First-principles data

[PET-OMat-S (machine-learned potential)] MgV2Se4 in C2/m: compression modulus = 52 GPa
[SevenNet-l3i5+D3(BJ) (machine-learned potential)] trigonal AlSiO3 in P-31m, +2% uniaxial strain along [1-100]: strain energy per atom = 3.834 meV/atom, uniaxial stress (tension positive) = 5.500 GPa
[PBEsol] tetragonal Ta4RuCo4Ni in P4/mmm: calculated bandgap = 0.00 eV
[HSE06] tetragonal Pt9AuSn2 in P4/mmm, +1% biaxial strain in the (001) plane: calculated bandgap = 0.00 eV